First-principles data

ordered CsAuZn0.5Hg0.5Te2 (C222, No. 21); PET-OMAD-S (machine-learned potential); bulk modulus B 16 GPa
Sr3AsBr3 (Pm-3m, No. 221); SG4; bulk modulus B 32 GPa
LaAuO (P4/nmm, No. 129); LDA; bulk modulus B 92 GPa
NbTi3C2N2 (I4/mmm, No. 139); PBEsol; bulk modulus B 298 GPa
ordered MgS0.5Te0.5 (I-42d, No. 122); PBEsol; bulk modulus B 46 GPa
BaSe3 (barium triselenide) (Cmcm, No. 63); LDA; bulk modulus B 25 GPa
ordered Sn0.6Si0.4 (I4_1/amd, No. 141); PBEsol; bulk modulus B 55 GPa
Ca3Se2Te (P-3m1); PBEsol; bulk modulus B 48 GPa
ordered Sr0.5Ca0.5IBr (P-1, No. 2); SevenNet-0 (machine-learned potential); bulk modulus B 21 GPa
Pd2AuCu (P4/mmm, No. 123); PET-OMat-S (machine-learned potential); bulk modulus B 146 GPa
NbMo3 (Immm, No. 71); PET-MAD-S 1.6 (machine-learned potential); bulk modulus B 170 GPa
Rb2CaCl4 (I4/mmm, No. 139); PET-MAD-S 1.6 (machine-learned potential); bulk modulus B 20 GPa
ordered Ag2Te0.5Se0.5 (P2_1, No. 4); PET-OMAD-S+D3(BJ) (machine-learned potential) (remark: doubtful: it relaxed to a cell whose proportions differ from the given one's by over 8%); bulk modulus B 78 GPa
CsPSSe2 (Immm, No. 71); PBEsol; bulk modulus B 8 GPa
Pd2AgSb (Fm-3m, No. 225); GAM; bulk modulus B 101 GPa
RaPdF6 (R-3m, No. 166); PET-MAD-S 1.6 (machine-learned potential); bulk modulus B 56 GPa
MoCu2Al (P63/mmc); PBEsol; bulk modulus B 172 GPa
SrLiAs (P63/mmc); PBEsol+D3(BJ); bulk modulus B 48 GPa
CaTlSbBr3Cl3 (P1, No. 1); PBEsol; bulk modulus B 15 GPa
Hf2CGe (R3m, No. 160); PBEsol; bulk modulus B 162 GPa
BaRu2SiP (I4mm, No. 107); PET-OMat-S (machine-learned potential); bulk modulus B 75 GPa
ZnSc4As4S (R3m, No. 160); PET-OMat-S (machine-learned potential); bulk modulus B 52 GPa
Y2RuSi (Amm2, No. 38); PET-OMAD-S (machine-learned potential); bulk modulus B 88 GPa
Cs2SnH6 (P-3m1, No. 164); LDA; bulk modulus B 22 GPa